Computed values

Na3Tl2Br5 in C2/m, no. 12
functional: r2SCAN
mean atomic volume: 31.2 A^3/atom